Simulation summary

CoCu6 in R-3 by PBEsol+DMFT -> largest local d moment surviving at long times in the paramagnet 1.120 μ_B, highest instantaneous on-site magnetic moment of the d electrons 1.636 μ_B, effective mass enhancement 2.950
MoVS4 in R3m by PBEsol+DMFT -> largest local d moment surviving at long times in the paramagnet 0.457 μ_B, highest instantaneous on-site magnetic moment of the d electrons 1.809 μ_B, effective mass enhancement 1.439
Fe2Co2Pd3 in R3m, +1.6% biaxial strain in the (0001) plane by PBEsol+DMFT -> largest local d moment surviving at long times in the paramagnet 2.626 μ_B, highest instantaneous on-site magnetic moment of the d electrons 2.839 μ_B
BaLaFeNbO6 in I-4 by PBEsol+DMFT -> largest local d moment surviving at long times in the paramagnet 3.807 μ_B, highest instantaneous on-site magnetic moment of the d electrons 3.837 μ_B
W2Au10Zn3Pd in Amm2, biaxial ε_∥ = -0.5%, (001) plane by PBEsol+DMFT -> largest local d moment surviving at long times in the paramagnet 0.016 μ_B, highest instantaneous on-site magnetic moment of the d electrons 0.665 μ_B, effective mass enhancement 1.002
Rh3Pt2Ni in P3m1 by PBEsol+DMFT (remark: not the ground state) -> largest local d moment surviving at long times in the paramagnet 0.388 μ_B, highest instantaneous on-site magnetic moment of the d electrons 1.331 μ_B, effective mass enhancement 1.420
Cr3Au5 in Cmmm by PBEsol+DMFT (remark: not the ground state) -> largest local d moment surviving at long times in the paramagnet 4.428 μ_B, highest instantaneous on-site magnetic moment of the d electrons 4.499 μ_B
La4CoBiSb in Amm2 by PBEsol+DMFT -> largest local d moment surviving at long times in the paramagnet 0.079 μ_B, highest instantaneous on-site magnetic moment of the d electrons 1.385 μ_B, effective mass enhancement 1.035